Calculated properties

At the r2SCAN+rVV10 level, rhombohedral Al4C3 in R-3m shows a D_calc of 2.99 g/cc, an energy relative to the most stable decomposition products of -225 meV per atom and a cohesion energy of 5.67 eV atom⁻¹. As measured, Al4C3 (R-3m) has a density of 2.95 g/cm³ (hexagonal, 298 K).
At the HSE06 level, PbZrO4 in P2/c shows a computed band gap E_g of 3.27 eV.